With HSE06 on r2SCAN geometries, we obtain for a Zn atom (bonded to 3 O; to 4 O without the defect; 1.98 Å from the defect) at an O vacancy (charge 0; the missing O was bonded to 2 In and 2 Zn; nearest metals In at 1.4 Å, Zn at 2.0 Å, Zn at 2.0 Å, Zn at 3.3 Å and Ga at 3.3 Å) in a-InGaZnO4 (cooling rate 270 K/ps) (remark: such values missed their lab check; a learned potential made the glass; the structure isn't a minimum in HSE06; includes a lasting rearrangement of the glass; the sign means little, as η is near 1) a nuclear quadrupole coupling constant C_Q of ⁶⁷Zn of -18.3 MHz.

With DFT-r2SCAN, we obtain for a Zn atom (bonded to 4 O; 2.46 Å from the defect) at interstitial H (charge -1; as H on metal; nearest metals Zn at 1.6 Å, Zn at 1.8 Å, Zn at 1.8 Å, Zn at 2.5 Å and Zn at 3.3 Å) in amorphous In-Zn oxide (In:Zn = 1:3) (remark: such values missed their lab check; a learned potential made the glass; usually not the lowest form at this charge) a nuclear quadrupole coupling constant C_Q of ⁶⁷Zn of -12.1 MHz and a η (EFG) of 0.66.

With HSE06 on r2SCAN geometries, we obtain for a Zn atom (bonded to 5 O; 2.45 Å from the defect) at interstitial H (charge -1; as a hydroxyl; nearest metals Zn at 2.5 Å, Zn at 2.6 Å, Zn at 2.7 Å, Ga at 2.8 Å and Ga at 2.8 Å) in amorphous In-Ga-Zn-O (In:Ga:Zn = 1:3:6) (remark: such values missed their lab check; a learned potential made the glass; metals trap two of the electrons, and in HSE06 such forms are almost never as stable as charge +1) a nuclear quadrupole coupling constant C_Q of ⁶⁷Zn of 11.8 MHz.

With HSE06 on r2SCAN geometries, we obtain for a Zn atom (bonded to 4 O; 3.90 Å from the defect) at an O vacancy holding two H (charge 0; as two H on metals; the missing O was bonded to 2 Ga and 1 Zn; nearest metals Zn at 1.9 Å, Ga at 1.9 Å, Ga at 2.1 Å, Ga at 3.0 Å and Ga at 3.1 Å) in amorphous In-Ga-Zn-O (In:Ga:Zn = 1:1:4) (remark: such values missed their lab check; a learned potential made the glass; includes a lasting rearrangement of the glass; the sign means little, as η is near 1) a nuclear quadrupole coupling constant C_Q of ⁶⁷Zn of -10.0 MHz.

With DFT-r2SCAN, we obtain for a Zn atom (bonded to 4 O; 3.69 Å from the defect) at an O vacancy (charge 0; the missing O was bonded to 2 In and 3 Zn; nearest metals Zn at 1.7 Å, In at 2.0 Å, Zn at 2.2 Å, Zn at 2.6 Å and In at 2.6 Å) in amorphous InZnO_x (In/Zn = 1/1) (remark: such values missed their lab check; a learned potential made the glass) a nuclear quadrupole coupling constant C_Q of ⁶⁷Zn of 24.4 MHz and a η (EFG) of 0.84.

With HSE06 on r2SCAN geometries, we obtain for a Zn atom (bonded to 4 O; 3.31 Å from the defect) at an O vacancy holding two H (charge 0; as two H on metals; the missing O was bonded to 3 In and 1 Ga; nearest metals Ga at 1.9 Å, In at 2.3 Å, In at 2.6 Å, In at 2.6 Å and Ga at 3.3 Å) in amorphous In-Ga-Zn-O (In:Ga:Zn = 2:1:2) (remark: such values missed their lab check; a learned potential made the glass; the sign means little, as η is near 1) a nuclear quadrupole coupling constant C_Q of ⁶⁷Zn of -18.9 MHz.

With DFT-r2SCAN, we obtain for a Zn atom (bonded to 4 O; 2.52 Å from the defect) at interstitial H (charge +1; as a hydroxyl; nearest metals Zn at 2.4 Å, Zn at 2.4 Å, Zn at 2.4 Å, Zn at 2.5 Å and Zn at 2.5 Å) in amorphous In-Zn oxide (In:Zn = 1:5) (remark: such values missed their lab check; a learned potential made the glass) a nuclear quadrupole coupling constant C_Q of ⁶⁷Zn of -21.9 MHz and a η (EFG) of 0.33.

Calculations on a Zn atom (neighbours O at 1.92, 2.05, 2.10 and 2.12 Å; nearest metal Ga at 2.76 Å; 2.42 Å from the defect) at an O vacancy (charge +2; the missing O was bonded to 2 Ga and 2 Zn; nearest metals Ga at 2.1 Å, Zn at 2.4 Å, Zn at 2.8 Å, Ga at 3.0 Å and Zn at 3.4 Å) in amorphous GaZnO_x (Ga/Zn = 1/2) with LAK on r2SCAN geometries (remark: such values missed their lab check; a learned potential made the glass; includes a lasting rearrangement of the glass) yield a nuclear quadrupole coupling constant C_Q of ⁶⁷Zn of 23.2 MHz and a η (EFG) of 0.62.